| Formula | System | Functional | Remark | Result |
|---|---|---|---|---|
| the reaction CH3CH2CH2CH* → CH3CH2CH2C* + H* on Ru(10-15) | - | harmonic transition-state theory on RPBE//rev-vdW-DF2 | - | log10 of the forward rate constant in s⁻¹ at 200 °C 13.0; log10 of the forward rate constant in s⁻¹ at 300 °C 13.1; log10 of the forward rate constant in s⁻¹ at 400 °C 13.1; 300 °C reverse rate constant per site at unit coverages, log10(k/s⁻¹) 8.0 |
| surface reaction NH$_3$_ads + O_ads → NH$_2$_ads + OH_ads on Al-terminated Al$_3$Ta(110) | - | harmonic transition-state theory on r2SCAN+rVV10//rev-vdW-DF2 | the same calculation in rev-vdW-DF2 missed its lab check on barriers | log10 of the forward rate constant in s⁻¹ at 200 °C, per site at unit coverages 6.5; log10 of the forward rate constant in s⁻¹ at 300 °C, per site at unit coverages 7.4; log10 of the forward rate constant in s⁻¹ at 400 °C, per site at unit coverages 8.0; 300 °C reverse rate constant per site at unit coverages, log10(k/s⁻¹) 6.1 |
| decomposition of adsorbed SiH$_3$SiH$_2$SiH$_2$ to adsorbed SiH$_3$SiH$_2$ and adsorbed SiH$_2$ on Co/Si-terminated CoSi(100) | - | harmonic transition-state theory on optB88-vdW//rev-vdW-DF2 | the same calculation in rev-vdW-DF2 missed its lab check on barriers; an adsorbate has partly split; only an estimate, as no saddle converged | log10 of the forward rate constant in s⁻¹ at 200 °C 7.1; log10 of the forward rate constant in s⁻¹ at 300 °C 8.1; log10 of the forward rate constant in s⁻¹ at 400 °C 8.9 |
| cyclo[CCHCHCHCHCH]* → cyclo[CCCHCHCHCH]* + H* on Mo(110) | - | harmonic transition-state theory on r2SCAN+rVV10//rev-vdW-DF2 | the same calculation in rev-vdW-DF2 missed its lab check on barriers | log10 of the forward rate constant in s⁻¹ at 200 °C 5.2; log10 of the forward rate constant in s⁻¹ at 300 °C 6.7; log10 of the forward rate constant in s⁻¹ at 400 °C 7.7; 300 °C reverse rate constant per site at unit coverages, log10(k/s⁻¹) 1.8 |
| elementary step CHCHC* → C$_2$H$_2$* + C* on the Mo/N termination of β-Mo$_2$N(001) | - | harmonic transition-state theory on RPBE//rev-vdW-DF2 | the surface itself rearranges | log10 of the forward rate constant in s⁻¹ at 200 °C 6.1; log10 of the forward rate constant in s⁻¹ at 300 °C 7.2; log10 of the forward rate constant in s⁻¹ at 400 °C 8.1; 300 °C reverse rate constant per site at unit coverages, log10(k/s⁻¹) -0.2 |
| surface reaction CHCCHO_ads → HCO_ads + CHC_ads over Co(0001) | - | harmonic transition-state theory on r2SCAN+rVV10//rev-vdW-DF2 | the same calculation in rev-vdW-DF2 missed its lab check on barriers | log10 of the forward rate constant in s⁻¹ at 200 °C 2.1; log10 of the forward rate constant in s⁻¹ at 300 °C 4.0; log10 of the forward rate constant in s⁻¹ at 400 °C 5.4; 300 °C reverse rate constant per site at unit coverages, log10(k/s⁻¹) 8.2; log10 of the reactive sticking coefficient at 300 °C 0.0 |
| the reaction SiCl3CH2CHCH2* → SiCl2CH2CHCH2* + Cl* on Ni/Si-terminated NiSi(111) | - | harmonic transition-state theory on rev-vdW-DF2 | this method missed its lab check on barriers | log10 of the forward rate constant in s⁻¹ at 200 °C 4.3; log10 of the forward rate constant in s⁻¹ at 300 °C 5.7; log10 of the forward rate constant in s⁻¹ at 400 °C 6.7; 300 °C reverse rate constant per site at unit coverages, log10(k/s⁻¹) -4.8; log10 of the reactive sticking coefficient at 300 °C 0.0 |
| dissociation of adsorbed CH$_2$CHCHC into adsorbed CHCHCHC and H on Ni(111) | - | harmonic transition-state theory on r2SCAN+rVV10//rev-vdW-DF2 | the same calculation in rev-vdW-DF2 missed its lab check on barriers | log10 of the forward rate constant in s⁻¹ at 200 °C 7.6; log10 of the forward rate constant in s⁻¹ at 300 °C 8.6; log10 of the forward rate constant in s⁻¹ at 400 °C 9.2; 300 °C reverse rate constant per site at unit coverages, log10(k/s⁻¹) 7.2 |
| the reaction MoO2I2* → MoO2I* + I* on Si-terminated tetragonal MoSi2(112) | - | harmonic transition-state theory on rev-vdW-DF2 | this method missed its lab check on barriers; the surface itself rearranges; the barrier may be too low, as DFT didn't follow the whole path | log10 of the forward rate constant in s⁻¹ at 200 °C 11.9; log10 of the forward rate constant in s⁻¹ at 300 °C 12.0; log10 of the forward rate constant in s⁻¹ at 400 °C 12.1; 300 °C reverse rate constant per site at unit coverages, log10(k/s⁻¹) 2.7 |
| step in which adsorbed TiNBr$_3$ and adsorbed H react to give adsorbed TiNBr$_2$ and adsorbed HBr on N/Ti-terminated TiN(100) | - | harmonic transition-state theory on rev-vdW-DF2 | this method missed its lab check on barriers; freeing the products takes more than this barrier; only an estimate, as no saddle converged; a reactant or product has no intact minimum | log10 of the forward rate constant in s⁻¹ at 200 °C, per site at unit coverages -1.0; log10 of the forward rate constant in s⁻¹ at 300 °C, per site at unit coverages 1.5; log10 of the forward rate constant in s⁻¹ at 400 °C, per site at unit coverages 3.3 |
| surface reaction CH$_3$CH$_2$C(O)CHCHC* + O* ⟶ CH$_3$CHC(O)CHCHC* + OH* on the Rh(211) slab | - | harmonic transition-state theory on rev-vdW-DF2 | this method missed its lab check on barriers | log10 of the forward rate constant in s⁻¹ at 200 °C, per site at unit coverages 3.7; log10 of the forward rate constant in s⁻¹ at 300 °C, per site at unit coverages 5.4; log10 of the forward rate constant in s⁻¹ at 400 °C, per site at unit coverages 6.6; 300 °C reverse rate constant per site at unit coverages, log10(k/s⁻¹) 1.8 |
| IrF$_4$(a) → IrF$_3$(a) + F(a) on IrAl(110)-Al/Ir | - | harmonic transition-state theory on optB88-vdW//rev-vdW-DF2 | the same calculation in rev-vdW-DF2 missed its lab check on barriers; the saddle has no imaginary mode on a rigid slab; further bonds break past the saddle | log10 of the forward rate constant in s⁻¹ at 200 °C 7.1; log10 of the forward rate constant in s⁻¹ at 300 °C 8.3; log10 of the forward rate constant in s⁻¹ at 400 °C 9.2; 300 °C reverse rate constant per site at unit coverages, log10(k/s⁻¹) 6.0 |
| reaction RhCp(CO)2* + H* → Rh(CO)2* + CpH* on Al/Rh-terminated RhAl(110) | - | harmonic transition-state theory on RPBE//rev-vdW-DF2 | the saddle has no imaginary mode on a rigid slab; the saddle is only one stage's, and another may be higher; the barrier may be too low, as DFT didn't follow the whole path; DFT didn't follow the whole path | log10 of the forward rate constant in s⁻¹ at 200 °C, per site at unit coverages -0.6; log10 of the forward rate constant in s⁻¹ at 300 °C, per site at unit coverages 1.7; log10 of the forward rate constant in s⁻¹ at 400 °C, per site at unit coverages 3.4; 300 °C reverse rate constant per site at unit coverages, log10(k/s⁻¹) 0.7 |
| dissociation of adsorbed CH$_2$CHC(O)CHCCC into adsorbed CH$_2$CC(O)CHCCC and H on Ir(211) | - | harmonic transition-state theory on RPBE//rev-vdW-DF2 | the barrier may be far too high, as the path may not begin at the reactant's lowest pose | log10 of the forward rate constant in s⁻¹ at 200 °C 8.7; log10 of the forward rate constant in s⁻¹ at 300 °C 9.6; log10 of the forward rate constant in s⁻¹ at 400 °C 10.2; 300 °C reverse rate constant per site at unit coverages, log10(k/s⁻¹) 6.8 |
| reaction Zr(N(CH3)2)* + H* → Zr* + HN(CH3)2* on Si-terminated ZrSi2(021) (axes c < a < b) | - | harmonic transition-state theory on r2SCAN+rVV10//rev-vdW-DF2 | the same calculation in rev-vdW-DF2 missed its lab check on barriers | log10 of the forward rate constant in s⁻¹ at 200 °C, per site at unit coverages -11.7; log10 of the forward rate constant in s⁻¹ at 300 °C, per site at unit coverages -7.6; log10 of the forward rate constant in s⁻¹ at 400 °C, per site at unit coverages -4.7; 300 °C reverse rate constant per site at unit coverages, log10(k/s⁻¹) 3.8 |
| the reaction SiCl3CH3* → CH3* + SiCl3* on Si-terminated tetragonal WSi2(112) | - | harmonic transition-state theory on optB88-vdW//rev-vdW-DF2 | the same calculation in rev-vdW-DF2 missed its lab check on barriers; only an estimate, as no saddle converged | log10 of the forward rate constant in s⁻¹ at 200 °C -7.9; log10 of the forward rate constant in s⁻¹ at 300 °C -4.3; log10 of the forward rate constant in s⁻¹ at 400 °C -1.7; 300 °C reverse rate constant per site at unit coverages, log10(k/s⁻¹) -14.3; log10 of the reactive sticking coefficient at 300 °C -16.0 |
| the reaction OSiO* → SiO* + O* on Si-terminated MnP-type RhSi(011) (axes b < a < c) | - | harmonic transition-state theory on rev-vdW-DF2 | this method missed its lab check on barriers | log10 of the forward rate constant in s⁻¹ at 200 °C -0.2; log10 of the forward rate constant in s⁻¹ at 300 °C 2.2; log10 of the forward rate constant in s⁻¹ at 400 °C 3.8; 300 °C reverse rate constant per site at unit coverages, log10(k/s⁻¹) 12.2 |
| formation of SiBrCl* and an adsorbed bromine atom from SiBr$_2$Cl* on silicon-terminated C49-type TiSi$_2$(021) (Miller indices for a < c < b) | - | harmonic transition-state theory on optB88-vdW//rev-vdW-DF2 | the same calculation in rev-vdW-DF2 missed its lab check on barriers | log10 of the forward rate constant in s⁻¹ at 200 °C 8.0; log10 of the forward rate constant in s⁻¹ at 300 °C 8.8; log10 of the forward rate constant in s⁻¹ at 400 °C 9.4; 300 °C reverse rate constant per site at unit coverages, log10(k/s⁻¹) 3.3 |
| CH$_3$C(N)NH(a) → CH$_3$C(N)N(a) + H(a) on CoAl(110)-Al/Co | - | harmonic transition-state theory on r2SCAN+rVV10//rev-vdW-DF2 | the same calculation in rev-vdW-DF2 missed its lab check on barriers; the slab's lower magnetic state isn't used | log10 of the forward rate constant in s⁻¹ at 200 °C 4.3; log10 of the forward rate constant in s⁻¹ at 300 °C 5.9; log10 of the forward rate constant in s⁻¹ at 400 °C 7.0; 300 °C reverse rate constant per site at unit coverages, log10(k/s⁻¹) 1.9 |
| the reaction SiHCl* → SiH* + Cl* on Si-terminated Mo5Si3(110) | - | harmonic transition-state theory on optB88-vdW//rev-vdW-DF2 | the same calculation in rev-vdW-DF2 missed its lab check on barriers | log10 of the forward rate constant in s⁻¹ at 200 °C 4.0; log10 of the forward rate constant in s⁻¹ at 300 °C 5.5; log10 of the forward rate constant in s⁻¹ at 400 °C 6.6; 300 °C reverse rate constant per site at unit coverages, log10(k/s⁻¹) 3.0 |
| the reaction Co(CH2CHCH2)(CO)3* → Co(CO)3* + CH2CHCH2* on Si-terminated CoSi2(111) | - | harmonic transition-state theory on rev-vdW-DF2 | this method missed its lab check on barriers; an adsorbed state has a lower form, perhaps behind a barrier; DFT didn't follow the whole path | log10 of the forward rate constant in s⁻¹ at 200 °C 3.5; log10 of the forward rate constant in s⁻¹ at 300 °C 5.1; log10 of the forward rate constant in s⁻¹ at 400 °C 6.2 |
| HBr* → Br* + H* on Si-terminated NbSi$_2$(10$\bar{1}$2) | - | harmonic transition-state theory on RPBE//rev-vdW-DF2 | the saddle is mainly another motion than the bond's breaking | log10 of the forward rate constant in s⁻¹ at 200 °C 11.2; log10 of the forward rate constant in s⁻¹ at 300 °C 11.4; log10 of the forward rate constant in s⁻¹ at 400 °C 11.6; 300 °C reverse rate constant per site at unit coverages, log10(k/s⁻¹) -0.4; log10 of the reactive sticking coefficient at 300 °C -3.5 |
| surface decomposition of CHCCHCCF$_2$* to CCCHCCF$_2$* + H* on the Al termination of θ-CuAl$_2$(001) | - | harmonic transition-state theory on rev-vdW-DF2 | this method missed its lab check on barriers | log10 of the forward rate constant in s⁻¹ at 200 °C -0.3; log10 of the forward rate constant in s⁻¹ at 300 °C 2.1; log10 of the forward rate constant in s⁻¹ at 400 °C 3.7; 300 °C reverse rate constant per site at unit coverages, log10(k/s⁻¹) 5.6; log10 of the reactive sticking coefficient at 300 °C 0.0 |
| the reaction SiBr3* → SiBr2* + Br* on Si-terminated TiSi(210) (axes b < c < a) | - | harmonic transition-state theory on optB88-vdW//rev-vdW-DF2 | the same calculation in rev-vdW-DF2 missed its lab check on barriers | log10 of the forward rate constant in s⁻¹ at 200 °C 12.0; log10 of the forward rate constant in s⁻¹ at 300 °C 12.1; log10 of the forward rate constant in s⁻¹ at 400 °C 12.2; 300 °C reverse rate constant per site at unit coverages, log10(k/s⁻¹) 9.7 |
| HCO* ⟶ CO* + H* at the Al-terminated (110) facet of γ-phase TiAl | - | harmonic transition-state theory on r2SCAN+rVV10//rev-vdW-DF2 | the same calculation in rev-vdW-DF2 missed its lab check on barriers; the slab's lower magnetic state isn't used | log10 of the forward rate constant in s⁻¹ at 200 °C 8.9; log10 of the forward rate constant in s⁻¹ at 300 °C 9.7; log10 of the forward rate constant in s⁻¹ at 400 °C 10.3; 300 °C reverse rate constant per site at unit coverages, log10(k/s⁻¹) 6.4 |
| surface reaction CH$_2$C(O)CHC(O)O_ads → CH$_2$C(CH)O_ads + CO$_2$_ads over Cu(111) | - | harmonic transition-state theory on rev-vdW-DF2 | this method missed its lab check on barriers | log10 of the forward rate constant in s⁻¹ at 200 °C 3.3; log10 of the forward rate constant in s⁻¹ at 300 °C 5.2; log10 of the forward rate constant in s⁻¹ at 400 °C 6.6; 300 °C reverse rate constant per site at unit coverages, log10(k/s⁻¹) 8.2 |
| dissociation of adsorbed SiClF into SiF* and Cl* on Si-terminated NiSi$_2$(111) | - | harmonic transition-state theory on rev-vdW-DF2 | this method missed its lab check on barriers | log10 of the forward rate constant in s⁻¹ at 200 °C 9.9; log10 of the forward rate constant in s⁻¹ at 300 °C 10.4; log10 of the forward rate constant in s⁻¹ at 400 °C 10.7; 300 °C reverse rate constant per site at unit coverages, log10(k/s⁻¹) 9.1 |
| Al(CH$_3$CH(CH$_2$)CH$_3$)(Me-amd) dissociation to Al(CH$_3$CH(CH$_2$)CH$_3$) + Me-amd on NiAl(110) (Al/Ni-terminated, all species adsorbed) | Me-amd: N,N'-dimethylacetamidinate | harmonic transition-state theory on rev-vdW-DF2 | this method missed its lab check on barriers; the saddle has no imaginary mode on a rigid slab | log10 of the forward rate constant in s⁻¹ at 200 °C 4.9; log10 of the forward rate constant in s⁻¹ at 300 °C 6.1; log10 of the forward rate constant in s⁻¹ at 400 °C 6.9; 300 °C reverse rate constant per site at unit coverages, log10(k/s⁻¹) 10.4 |
| the reaction cyclo[CH2CHCHCHCH2CHCHCH]* → cyclo[CH2CHCHCHCHCHCHCH]* + H* on Si-terminated PtSi(011) (axes b < a < c) | - | harmonic transition-state theory on RPBE//rev-vdW-DF2 | - | log10 of the forward rate constant in s⁻¹ at 200 °C 6.3; log10 of the forward rate constant in s⁻¹ at 300 °C 7.4; log10 of the forward rate constant in s⁻¹ at 400 °C 8.2; 300 °C reverse rate constant per site at unit coverages, log10(k/s⁻¹) 8.3 |